Calculated properties

Formula, Space group, Case, Method, Remark, Result, experimental value
GaLiMo2O8, P-1, "neutral oxygen vacancy (site 4 of 8), 24 atoms per supercell", DFT (PBEsol), -, mean outward relaxation of the nearest neighbours around the defect -0.152 Å; largest displacement magnitude among host-lattice atoms 0.658 Å, -
Co2PdPtSi2, P-4m2, "copper-for-cobalt substitution (site 2 of 2), 25% Cu substitution", WC, -, density of states N(E) averaged over approximately EF ± 0.4 eV 0.369 states/eV per atom, -
Ba3As2O8, R-3m, -, DFT (PBEsol), -, theoretical band gap 4.2 eV, -
As2Fe2Sr (101) surface, I4/mmm, 7.5 Å thick, MACE-MPA-0 (machine-learned potential), -, surface energy per unit area 1.0 J/m2, -
Bi4S3Te3, C2/m, -, PET-MAD-S 1.6+D3(BJ) (machine-learned potential), -, bulk elastic modulus 32 GPa, -
NbSe4W, P-6m2, "neutral selenium vacancy (next to 3 Nb), 24 atoms per supercell", r2SCAN+D3(BJ), -, mean outward relaxation of the nearest neighbours around the defect 0.179 Å; largest displacement magnitude among host-lattice atoms 0.350 Å, -
SeTe5Zn6 (100) surface, C2, 6.4 Å thick, PW91, -, theoretical band gap 1.7 eV, -
ordered Ta0.6Nb0.4C, R-3m, "neutral tantalum vacancy (site 1 of 2), relative to the pure elements, supercell of 40 atoms", r2SCAN meta-GGA, -, formation energy E_f 4.2 eV, -
ScAlN2, R-3m, "(10-10) surface, 5.3 Å film", DFT (PBE), -, mean nearest-neighbor separation 1.908 Å; slab thickness d between the centres of the outermost atoms 4.386 Å; shortest interatomic distance 1.801 Å, -
Au2Ni3Sn2 (001) surface, C2/m, 15.1 Å thick, MACE-MPA-0 (machine-learned potential), -, surface energy per unit area 1.0 J/m2, -
ordered CdSe0.8Te0.2, Cm, -, DFT (PBE), -, lattice parameter a 7.699 Å; unit cell dimension b 4.445 Å; lattice constant c 18.32 Å, -
r-BN, R3m, "atomically thin sheet, 4 layers thick", rVV10, doubtful, E_vac − E_CBM 1.5 eV, "BN (cubic, F-43m): electron affinity -0.3 eV"
Janus SSeSn, -, -, r2SCAN meta-GGA, -, harmonic average of the effective mass of holes over crystal directions 0.692 m_e, -
Sb6SSe2Te6, Cm, -, SevenNet-l3i5+D3(BJ) (machine-learned potential), -, average volume per atom 29 Å^3/atom, -
D023 Al3Zr (100) surface, -, 6.0 Å thick, DFT (PBEsol), -, surface energy per unit area 1.9 J/m2, -
MoS2Te2V, P3m1, "neutral vanadium vacancy, 24 atoms per supercell", r2SCAN+D3(BJ), -, density of states N(E) averaged over approximately EF ± 0.4 eV 0.268 states/eV per atom; spin polarization P close to the Fermi level 27.65 %; total spin magnetic moment of the cell 1.563 μB; highest spin moment of any atom 0.622 μB, -
wurtzite InN (10-10) surface, P63mc, 9.2 Å thick, HSE06 hybrid DFT, -, theoretical min. direct gap 1.027 eV, bulk InN (P63mc): band gap 0.7 eV (approximate)
H2O2Zn, P-3m1, "atomically thin sheet, layer count 1", revPBE+D3(BJ), -, theoretical min. direct gap 2.486 eV, -
Zr3RuW2Si3, -, "(010) film, about 12 Å thick ({10-10} on the underlying hexagonal axes)", revPBE, -, density of states N(E) averaged over approximately EF ± 0.2 eV 0.752 states/eV per atom, -
Mo2Na3O6W, C2/m, -, DFT (PBE), -, lattice parameter a 12.02 Å; unit cell dimension b 2.837 Å; lattice constant c 8.936 Å; mass density 6.985 g/cm^3; mean nearest-neighbor separation 2.171 Å; lattice angle β of the conventional cell 122.5 degrees, -
Ga5BP6, P3m1, -, HSE06@PBE, -, theoretical max. energy gap near EF 1.292 eV; theoretical ε(lowest unoccupied) − ε(highest occupied) 1.292 eV, -
Te, -, "(0001) surface slab, ca. 14 Å thick, outermost tellurium exchanged for sulfur", r2SCAN meta-GGA, -, work function Φ 5.5 eV, -
AsIn4N2P, P-42m, -, DFT (PBEsol), -, heat of formation 0.1 eV per atom, -
CsI, -, "(001) surface slab, ca. 8 Å thick, outermost cesium exchanged for potassium", DFT (PBEsol), -, ionisation energy 5.7 eV, -